formula; symmetry; case; functional; thermopower S with 1e+18 carriers/cm³ at 900 K [uV/K]; thermopower S with 1e+19 carriers/cm³ at 900 K [uV/K]; thermopower S with 1e+20 carriers/cm³ at 900 K [uV/K]; thermopower S with 1e+21 carriers/cm³ at 900 K [uV/K]
PtGeSe; #29; conduction electrons; HSE06 + SOC; -483; -365; -193; -88